Computed values

compound, system, theory, remark, result
the reaction BH2N(CH3)2* → BHN(CH3)2* + H* on Mo(321), -, rev-vdW-DF2, this method missed its lab check, activation barrier from the adsorbed reactant 0.21 eV; energy of the transition state relative to the gas-phase reactant -2.14 eV
reaction Al(C2H5)2(acac)* → Al(C2H5)(acac)* + C2H5* on Al/Sc-terminated Al3Sc(111), acac: acetylacetonate, RPBE//rev-vdW-DF2, "the reactant is unbound in this method, so this means little", activation barrier from the adsorbed reactant 1.15 eV
Cl elimination from cyclo[C(CH2CH3)(SiCl2)CHCHCHCH]* to give cyclo[C(CH2CH3)(SiCl)CHCHCHCH]* + Cl* on the Si-terminated (011) face of IrSi (b < a < c), -, r²SCAN+rVV10//rev-vdW-DF2, the same calculation in rev-vdW-DF2 missed its lab check, activation barrier from the adsorbed reactant 0.41 eV
the reaction C2* → 2 C* on Ru(0001) precovered with 11.8 F per nm², 1.02 nm² cell, RPBE//rev-vdW-DF2, "the layer rearranges into a higher form than its reference, and a lower one may exist; the barrier may be too high, as the path starts above the reactants' lowest state", activation barrier from the adsorbed reactant 1.95 eV